gallium zinc oxide (amorphous, 1 Ga per 5 Zn), Zn atom (neighbours O at 1.97, 1.98 and 2.00 Å; H at 1.68 Å; nearest metal Ga at 3.12 Å; 1.68 Å from the defect) at an O vacancy holding one H (charge +1; as H on metal; the missing O was bonded to 1 Ga and 3 Zn; nearest metals Zn at 1.7 Å, Zn at 2.1 Å, Zn at 2.2 Å, Ga at 3.0 Å and Zn at 3.4 Å) by LAK ΔSCF on r2SCAN geometries (remark: not checked against measurements; a learned potential made the glass; without the cell's charged background, about 0.2 eV higher per unit of positive charge) → core-level Zn 2p binding-energy shift (relative to its element's mean in the defect-free film) 0.23 eV